According to HSE06, BiRhF$_6$ in R$\bar{3}$, #148 has a computed band gap E$_g$ of 3.75 eV.

At the rVV10 level, oxygen (O) in Cmme, #67 shows a computed band gap E$_g$ of 0.68 eV.

At the HSE06 level, CsPbBr3 in Cmcm (-1% uniaxial strain along [100]) shows a computed band gap E$_g$ of 3.70 eV.

At the r2SCAN+D3(BJ)-ATM level, Ta$_3$W$_3$Ti$_2$ in Immm, #71 (pressurized to 12 GPa) shows a computed band gap E$_g$ of 0.00 eV.

At the HSE06 level, AgAu3Al4O8 in R-3m shows a computed band gap E$_g$ of 1.98 eV.

At the r2SCAN level, K2Cd2STeSe in Cm (-0.75% equibiaxial strain in (001)) shows a computed band gap E$_g$ of 1.78 eV.

At the HSE06+D3(BJ) level, C$_{14}$H$_{30}$Cl$_2$N$_4$O$_8$ in P1, #1 (pressurized to 2 GPa) shows a computed band gap E$_g$ of 6.17 eV.

According to PBEsol, Ag$_2$CuSnTe$_4$ in Ama2, #40 has a computed band gap E$_g$ of 0.00 eV.